DFT results

## CCr2Zn [R-3m], (11-20) face, film thickness 8.4 Å
r2SCAN results
avg. NN distance rNN: 2.108 Å
slab thickness d between the centres of the outermost atoms: 7.318 Å
smallest interatomic separation: 1.927 Å

## AgCaS3Y [P2_1/m], (001) face, film thickness 8.8 Å
r2SCAN results
IP: 5.32 eV

## L21 Co2GeMn, point defect Ti_Mn, 1 out of 8
r2SCAN results
DOS within ~0.4 eV of EF: 0.326 states/eV per atom
spin polarisation near the Fermi level: 63.15 %
total magnetic moment per cell: 37.07 Bohr magnetons
largest local magnetic moment (spin contribution): 3.321 Bohr magnetons

## GaIn4Se2Te3 [R-3m], (11-20) face, film thickness 6.3 Å
HSE06 results
DOS within ~0.2 eV of EF: 0.190 states/eV per atom

## K3NiO2 [P42/mnm], neutral O interstitial, 24-atom cell
PBE0 results
computed gap between the highest occupied and lowest unoccupied levels: 1.874 eV
total magnetic moment per cell: 6 Bohr magnetons
largest local magnetic moment (spin contribution): 1.513 Bohr magnetons

## InAs [P42/mnm]
HSE12s+SOC results
computed band-gap energy: 0.44 eV
lab value: InAs (cubic, F-43m): band gap = 0.36 eV (300 K)

## AgCu4Sn [F-43m], Ge substituting for Sn, 1 in 4
r2SCAN results
substitution energy: 0.69 eV

## MoSi2-type AlAu2
WC results
DOS within ~0.4 eV of EF: 0.235 states/eV per atom

## Al5PSb4 [R3m], (11-20) face, film thickness 6.4 Å
HISS results
computed band-gap energy: 0.84 eV

## BiBrPo [P3m1], atomically thin sheet, 3-layer
HISS+SOC results
remark: doubtful: so small a gap may close between the k-points
computed band-gap energy: 0.07 eV

## RuI3, Co substituting for Ru in a sheet, 1 in 8
LDA results
computed largest eigenvalue gap in the neighborhood of the Fermi level: 0.556 eV
computed gap between the highest occupied and lowest unoccupied levels: 0.000 eV

## lanthanum diphosphide [Cc], point defect Sm_La (site 2 of 4), 1 out of 8
DD-PBE0 results
remark: doubtful
computed largest eigenvalue gap in the neighborhood of the Fermi level: 0.320 eV

## AlSc2Zn [P4/mmm], point defect Y_Sc, 12.5% Y doping
PBEsol results
DOS within ~0.4 eV of EF: 0.636 states/eV per atom

## AuCo2Cu3Sn6 [P312], point defect Fe_Co (next to 2 Cu and 6 Sn), 1 out of 6
LDA results
DOS within ~0.4 eV of EF: 0.555 states/eV per atom
spin polarisation near the Fermi level: -3.36 %
total magnetic moment per cell: 0.483 Bohr magnetons
largest local magnetic moment (spin contribution): 0.505 Bohr magnetons

## ClO3ScSr2 [P4/nmm]
PBEsol results
orientationally averaged effective hole mass (harmonic average): 1.689 mₑ
VRH shear modulus G: 45.99 GPa
VRH-averaged elastic modulus E: 116.0 GPa
elastic modulus C11: 157.8 GPa
elastic modulus C12: 70.54 GPa

## InB3P2As2 [Amm2], Se substituting for As, 1 in 18
BEEF-vdW results
DOS within ~0.4 eV of EF: 0.121 states/eV per atom

## Cd4MgO5 [I-4]
r2SCANh results
computed largest eigenvalue gap in the neighborhood of the Fermi level: 1.394 eV
computed gap between the highest occupied and lowest unoccupied levels: 1.394 eV

## Ca2Pd3Si [R-3m], neutral Ca-on-Pd antisite, 24-atom cell
r2SCAN+SOC results
DOS within ~0.4 eV of EF: 0.389 states/eV per atom

## BaCo2Ge2 [I4/mmm], (100) face, film thickness 4.0 Å
MS0 results
DOS within ~0.2 eV of EF: 0.436 states/eV per atom
largest local magnetic moment (spin contribution): 1.228 Bohr magnetons

## Cu4Sn3Pb5 [P-43m]
PET-OMat-S (machine-learned potential) results
incompressibility: 52 GPa

## Al2AsP [P4/mmm]
GFN1-xTB (tight binding) results
VRH shear modulus G: 41.90 GPa
VRH-averaged elastic modulus E: 108.7 GPa
elastic modulus C11: 144.7 GPa
elastic modulus C12: 83.63 GPa
elastic modulus C13: 39.07 GPa
elastic modulus C33: 189.2 GPa

## In4GaP4Sb [Imm2]
PBEsol results
remark: doubtful: the gap is so narrow that the bands may be crossed or inverted
computed minimum direct band gap: 0.040 eV

## BaLa4 [I4/mmm], point defect Ba_La^{0} (next to 12 La), La-rich limit, 25-atom supercell
HSE06 results
remark: doubtful: it includes the strain energy of another functional's geometry
ΔEf: 0.35 eV

## B2Ta3 [P4/mbm]
SCAN results
DOS within ~0.4 eV of EF: 0.271 states/eV per atom